Computed values

SnMgO₃ [Imma, orthorhombic] | GGA-PBEsol | V/N 11.4 Å³/atom